Simulation summary

1. Pt2Cu5Ag in I4/mmm: DFT-r2SCAN (remark: doubtful: the cell and its end members may not have kept one structure) ΔE_mix vs. Pm-3m PtCu3 and Pm-3m PtAg3 52.17 meV atom⁻¹
2. Pt2CuAg5 in I4/mmm: DFT (LDA) (remark: doubtful: it includes the strain energy of another functional's geometry) ΔE_mix vs. Pm-3m PtCu3 and Pm-3m PtAg3 43.15 meV atom⁻¹